According to r²SCAN, Ni2GeP (Pbcm) has a magnetic moment of 0.0 μB per atom.
At the AMSET (on r2SCAN's bands) level, orthorhombic cesium tetrathiomolybdate (Pnma) shows a mobility of electrons in the cell of 3.1 cm²/(V s) and a mobility of holes in the cell of 1.4 cm²/(V s).
At the r²SCAN level, KTe3O6F (R-3) shows a calculated band gap of 3.7 eV.
At the r²SCAN level, tetragonal NaK2OBr (P4/mmm) shows a density of 2.62 g/cm³, an energy above competing phases of 36 meV/atom and a cohesive energy of 2.91 eV/atom.